DFT results

With transition-state theory on rev-vdW-DF2//r2SCAN+rVV10 (no better than guessing on published processes), we obtain for the initial uptake of HfCl4 after the inhibitor butylphosphonic acid (100 Pa; a full layer wherever it stays) on pristine Cu(111) against hydroxylated m-ZrO₂(1̄11) carrying 4.5 μ-OH per nm² (at 10 Pa precursor) (remark: this method missed its lab check on sticking probabilities; first steps on ideal surfaces, not a film's selectivity; the limits are for a further step that takes 1 s or no time; this approach missed its lab check on selectivity; uptake on Cu(111) is rough; uptake on ZrO2 is rough) a lower limit of log10 of the uptake rate on Cu(111) over that on ZrO2 (150 °C) of -11.0, a lower limit of log10 of the uptake rate on Cu(111) over that on ZrO2 (250 °C) of -11.3, a lower limit of log10 of the uptake rate on Cu(111) over that on ZrO2 (350 °C) of -11.6, a upper limit of log10 of the uptake rate on Cu(111) over that on ZrO2 (150 °C) of -4.4, a upper limit of log10 of the uptake rate on Cu(111) over that on ZrO2 (250 °C) of -3.5 and a upper limit of log10 of the uptake rate on Cu(111) over that on ZrO2 (350 °C) of -2.9.